First-principles data

Compound  Space group  Functional  Calculated minimum direct energy gap [eV]  Calculated E_g (with SOC) [eV]
TlSbS2  P-1  HSE06  1.97  1.79